{"formula": "tetragonal ordered Mg0.5Zn0.5Te", "sg": "P-4m2", "xc": "PET-OMat-S (machine-learned potential)", "energy of mixing from MgTe and ZnTe in the F-43m structure [meV/atom]": 14.36}